Simulation summary

| formula | theory | remark | dissociation energy at 0 K [eV] |
|---|---|---|---|
| gas-phase elimination of atomic chlorine from MoF₂Cl₃⁺ yielding MoF₂Cl₂⁺ | ωB97M-V//ωB97X-D3(BJ) | not checked against measurements | 1.78 |
| the gas-phase dissociation AlMeI⁻ → AlMe + I⁻ | ωB97M-V//ωB97X-D3(BJ) | not checked against measurements | 0.92 |